Mn2SnS4 [Pnma, No. 62] was studied in r2SCAN meta-GGA, where its density equals 3.94 g/cm³, its energy above competing phases equals 46 meV/atom and its cohesive energy equals 3.88 eV/atom. Experimentally, Mn2SnS4 (tetragonal) has a density of 4.15 g/cm³ (calculated from X-ray cell).
CaCdSe2 [P4/nmm, No. 129] was studied in r2SCAN+rVV10, where its density equals 5.32 g/cm³, its energy above competing phases equals 46 meV/atom and its cohesive energy equals 3.72 eV/atom.
Within r2SCAN+rVV10, HgCdTe2 [R3m] is found to have a density of 6.80 g/cm³, an energy above competing phases of 4 meV/atom and a cohesive energy of 2.10 eV/atom.
Within r2SCAN meta-GGA, Ca3MgTe4 [Cmmm, No. 65] is found to have a density of 4.39 g/cm³, an energy above competing phases of 39 meV/atom and a cohesive energy of 3.80 eV/atom.
Cd3(PO4)2 [P2_1/c, No. 14] was studied in r2SCAN+rVV10, where its density equals 5.26 g/cm³, its energy above competing phases equals 42 meV/atom and its cohesive energy equals 4.65 eV/atom.
Au3SnAs7 [P2_1/m, No. 11] was studied in r2SCAN meta-GGA, where its density equals 8.14 g/cm³, its energy above competing phases equals 1 meV/atom, its cohesive energy equals 3.08 eV/atom and its states at Fermi level equals 0.10 per eV per atom.
Within r2SCAN meta-GGA, ScHf4TaGe4 [P4/m] is found to have a density of 11.08 g/cm³, an energy above competing phases of 39 meV/atom, a cohesive energy of 6.01 eV/atom and a states at Fermi level of 0.58 per eV per atom.
Within r2SCAN meta-GGA, CaMnSb2 [P4/nmm, No. 129] is found to have a density of 5.38 g/cm³, an energy above competing phases of -20 meV/atom, a cohesive energy of 3.29 eV/atom and a states at Fermi level of 0.16 per eV per atom. Measurements on CaMnSb2 (SrZnSb2 type, Pnma) find a density of 5.43 g/cm³ (single crystal, X-ray density, X-ray diffraction).
zinc-blende MnS was studied in r2SCAN+rVV10, where its density equals 3.44 g/cm³, its energy above competing phases equals -66 meV/atom and its cohesive energy equals 4.37 eV/atom. In the lab, it shows a density of 3.3 g/cm³ (β, cubic, 298 K). In the lab, MnS (Fm-3m) shows a cohesive energy of 773 kJ/mol (heats of formation).
Within r2SCAN meta-GGA, Nd2Cu2Cd [Cmmm, No. 65] is found to have a density of 7.65 g/cm³, an energy above competing phases of -2 meV/atom and a states at Fermi level of 0.77 per eV per atom.
Within r2SCAN+rVV10, ordered AgTe0.5S0.5 [Cmc2_1, No. 36] is found to have a density of 6.43 g/cm³, an energy above competing phases of 70 meV/atom, a cohesive energy of 2.99 eV/atom and a states at Fermi level of 0.11 per eV per atom.
TmMn2O6 [P-31m] was studied in r2SCAN meta-GGA, where its density equals 6.36 g/cm³, its energy above competing phases equals 71 meV/atom and its states at Fermi level equals 0.62 per eV per atom.
Within r2SCAN+U, NdCu3Ga4O12 [Im-3, No. 204] is found to have a density of 6.80 g/cm³ and an energy above competing phases of 32 meV/atom.
Within r2SCAN meta-GGA, BaAg2GeS4 [I222, No. 23] (no spin) is found to have a density of 4.81 g/cm³ and a cohesive energy of 3.87 eV/atom. In the lab, BaAg2GeS4 (tetragonal, I-42m) shows a density of 4.93 g/cm³ (calculated from X-ray cell).
laurionite-type Sr(OH)I was studied in r2SCAN meta-GGA, where its density equals 4.30 g/cm³, its energy above competing phases equals -73 meV/atom and its cohesive energy equals 4.10 eV/atom.
Within GGA-PBEsol, Ta5Si3N [P63/mcm] is found to have a density of 13.07 g/cm³, an energy above competing phases of 18 meV/atom and a states at Fermi level of 0.35 per eV per atom.
RhAs2O6 [P4_2/mnm, No. 136] was studied in r2SCAN meta-GGA, where its density equals 6.32 g/cm³, its energy above competing phases equals 117 meV/atom, its cohesive energy equals 4.18 eV/atom and its states at Fermi level equals 0.19 per eV per atom.
Hf3ZrBN3 [Pm-3m] was studied in r2SCAN meta-GGA, where its density equals 11.53 g/cm³, its energy above competing phases equals 8 meV/atom, its cohesive energy equals 7.35 eV/atom and its states at Fermi level equals 0.26 per eV per atom.
Within r2SCAN+rVV10, Be2TeS [I-42d] is found to have a density of 4.07 g/cm³, an energy above competing phases of 70 meV/atom and a cohesive energy of 4.11 eV/atom.
Within GGA-PBEsol, NbPt2 [Immm, No. 71] is found to have a density of 17.20 g/cm³, an energy above competing phases of -44 meV/atom and a states at Fermi level of 0.54 per eV per atom.
ThAsSe [P4/nmm, No. 129] was studied in r2SCAN+rVV10, where its density equals 8.85 g/cm³, its energy above competing phases equals 7 meV/atom, its cohesive energy equals 5.70 eV/atom and its states at Fermi level equals 0.33 per eV per atom.
Within rev-vdW-DF2, Ga2AlN3 [Imm2, No. 44] is found to have a density of 5.12 g/cm³ and an energy above competing phases of 10 meV/atom.
HfNi4P2 [P42/mnm] was studied in r2SCAN meta-GGA, where its density equals 9.46 g/cm³, its energy above competing phases equals -19 meV/atom, its cohesive energy equals 5.34 eV/atom and its states at Fermi level equals 0.77 per eV per atom.
BiRuTe [P2_1/c, No. 14] was studied in r2SCAN+rVV10, where its density equals 10.37 g/cm³, its energy above competing phases equals -25 meV/atom and its cohesive energy equals 4.12 eV/atom.
Hf6C5 [C2/m] was studied in r2SCAN meta-GGA, where its density equals 12.51 g/cm³, its energy above competing phases equals -14 meV/atom, its cohesive energy equals 8.02 eV/atom and its states at Fermi level equals 0.21 per eV per atom.
Sc2IrO6 [P321, No. 150] was studied in r2SCAN meta-GGA, where its density equals 5.97 g/cm³, its energy above competing phases equals 25 meV/atom and its cohesive energy equals 6.02 eV/atom.
Within r2SCAN meta-GGA, Hf2ZnN [P6_3/mmc, No. 194] is found to have a density of 11.69 g/cm³, an energy above competing phases of 94 meV/atom, a cohesive energy of 5.84 eV/atom and a states at Fermi level of 0.37 per eV per atom.
BaNiO2 [Cmcm, No. 63] was studied in r2SCAN+U, where its density equals 6.03 g/cm³ and its energy above competing phases equals 22 meV/atom.
TbPdAs [Pnma, No. 62] was studied in r2SCAN meta-GGA, where its density equals 9.76 g/cm³, its energy above competing phases equals -4 meV/atom and its states at Fermi level equals 0.02 per eV per atom.
ScSe [P63/mmc] was studied in r2SCAN+rVV10, where its density equals 5.03 g/cm³, its energy above competing phases equals 28 meV/atom, its cohesive energy equals 5.28 eV/atom and its states at Fermi level equals 0.59 per eV per atom.
CrZrSbO6 [P4_2nm, No. 102] was studied in r2SCAN+U, where its density equals 5.78 g/cm³ and its energy above competing phases equals 43 meV/atom.
Zr2Nb2C3 [R-3m, No. 166] was studied in r2SCAN+rVV10, where its density equals 7.12 g/cm³, its energy above competing phases equals 16 meV/atom, its cohesive energy equals 7.79 eV/atom and its states at Fermi level equals 0.24 per eV per atom.